Task: estimate the HSEsol+SOC result for the (010) surface of InGaTe3 in P21/c (8.1 Å film).
Answer: ionization potential (IP) 5.68 eV

Task: estimate the vdW-DF result for manganese aluminum in Pm-3m, No. 221.
Answer: density of states within about 0.4 eV of the Fermi energy 1.081 states/eV per atom, spin polarisation near the Fermi level -63.40 % and maximum local spin moment 2.003 Bohr magnetons
Experimentally, MnAl (τ, P4/mmm) has an ordered moment of 1.94 μB (for Mn).

Task: estimate the HSE06 result for a neutral Te-on-Se antisite defect (Te_Se) in a sheet of Pt3TeS4Se (supercell size: 36 atoms).
Answer: calculated largest spacing between adjacent energy levels near the Fermi level 2.095 eV and calculated electronic gap between occupied and empty levels 2.095 eV

Task: estimate the r2SCAN result for W replacing Sn (W_Sn) in strontium orthostannate in Cmce, No. 64 (substituted fraction x = 1/4).
Answer: a-axis lattice constant 5.658 Å, b lattice parameter 12.49 Å, c-axis length 5.851 Å, ⟨d_NN⟩ (dopant site, 6-fold coordination) 2.034 Å and change in cell volume per atom -0.647 %